At the transition-state theory on HSE06-D3(BJ)//r2SCAN+rVV10 with a ωB97M-V cluster correction level, the reaction SiCl4(g) + H* → SiCl3* + HCl(g) (exchange with a surface group; the two bonds swap partners) at a surface Si atom on H/Si(111) (cell area 1.15 nm²) (remark: not checked against measurements) shows a log10 of the rate constant of crossing the barrier in s⁻¹ (from the adsorbed state, 800 °C) of -0.5 and a log10 of the rate constant of crossing the barrier in s⁻¹ (from the adsorbed state, 1000 °C) of 1.6.
According to transition-state theory on RPBE//r2SCAN+rVV10, the reaction O-GaEt2* + NH3 → O-GaEt(NH2)* + C2H6 (co-reactant's ligand exchange; following O-H* + GaEt3 → O-GaEt2* + C2H6; the grafted Ga is bonded to one O and one OH of the surface) on α-cristobalite SiO2(101) with 4.9 single silanols per nm² (1.63 nm² cell) (remark: r2SCAN+rVV10 missed its lab check on barriers) has a log10 of the rate constant of crossing the barrier in s⁻¹ (from the adsorbed state, 400 °C) of 2.7.
According to transition-state theory on RPBE//r2SCAN+rVV10, the reaction Ge (second layer) + Si (top layer) → Ge (top layer) + Si (second layer) (direct exchange between the top two layers; the two bonded atoms swap places directly, with no adatom or vacancy to help) on Cl/Si(001)-(2×1) with ε∥ = +1.5% (2.44 nm² supercell) (remark: not checked against measurements) has a log10 of the rate constant of crossing the barrier in s⁻¹ (400 °C) of -11.0, a log10 of the rate constant of crossing the barrier in s⁻¹ (600 °C) of -5.3, a log10 of the rate constant of crossing the barrier in s⁻¹ (800 °C) of -1.8 and a log10 of the rate constant of crossing the barrier in s⁻¹ (1000 °C) of 0.7.